First-principles data

When an O vacancy near the interface of amorphous Al2O3 on amorphous InGa3Zn2O8 (2.4 Å into the amorphous InGa3Zn2O8 from interface 1, at a site bonded to 2 Ga + 2 Zn) is calculated with HISS (remark: one site in one model; a metastable level in HSE06; the glass itself may hold the carrier; includes a wider rearrangement of the stack; not converged with the cell's size; the same calculation in HSE06 missed its lab check), the defect level (+1/0) above EV of a-InGa3Zn2O8 is 3.21 eV.